| crystal | space group | theory | V/N [Å³/atom] |
|---|---|---|---|
| ordered Ta0.2Nb0.8N | Cm, No. 8 | PET-MAD-S 1.6 (machine-learned potential) | 11 |